DFT results

With PET-OMat-S (machine-learned potential), we obtain for GaAlNP [P3m1] (+2.4% uniaxial strain along [11-20]) a volume per atom of 16.1 Å3/atom. With PET-OMAD-S (machine-learned potential), we obtain for BiRuO<sub>3</sub> (bismuth ruthenium oxide) [#161] a volume per atom of 11.8 Å3/atom.